Compound  Symmetry  Functional  Calculated Eg [eV]
Sr24NbW7O48  P-1  r2SCANh  0.76